Q: What does r2SCAN+rVV10 give for Ba2AgGaSe5 [Cmc21, #36]?
A: The volume is 27.8 Å³ per atom.

Q: What does r2SCAN+rVV10 give for Rb2GdYTe4 [P-3m1]?
A: The volume is 37.1 Å³ per atom.

Q: What does r²SCAN give for AgIrVO6 [P-31c]?
A: The volume is 11.6 Å³ per atom.

Task: estimate the r2SCAN+U result for TlBaNpCl6 [P-31c, #163].
Answer: volume 36.3 Å³ per atom

Task: estimate the r²SCAN result for ScCoP [P21/m, #11].
Answer: volume 13.7 Å³ per atom

Q: What does r2SCAN+rVV10 give for AgInCl5 [C2/c, #15]?
A: The volume is 25.9 Å³ per atom.

Task: estimate the r²SCAN result for LaYFe4 [F-43m, #216].
Answer: volume 17.2 Å³ per atom

Q: What does r²SCAN give for RbTaWO6 [Ima2, #46]?
A: The volume is 15.6 Å³ per atom.

Task: estimate the r2SCAN+rVV10 result for KMgInCl4 [P21/m, #11].
Answer: volume 28.9 Å³ per atom

Task: estimate the r2SCAN+rVV10 result for C14H12ClNO2S [P-1, #2].
Answer: volume 10.2 Å³ per atom

Q: What does r²SCAN give for Ti4AgBi [Cmmm]?
A: The volume is 18.5 Å³ per atom.

Task: estimate the r²SCAN result for Rh3Si2 [P-3m1, #164].
Answer: volume 13.8 Å³ per atom

Task: estimate the r²SCAN result for Ca5AgGa4 [P4/mmm, #123].
Answer: volume 24.4 Å³ per atom

Q: What does r2SCAN+rVV10 give for NpPu2Cl8 [C2/m, #12]?
A: The volume is 25.4 Å³ per atom.

Task: estimate the r²SCAN result for V2Fe2Au [P4/mbm].
Answer: volume 13.7 Å³ per atom

Task: estimate the r²SCAN result for Mn3Se2S2 [P-1].
Answer: volume 19.7 Å³ per atom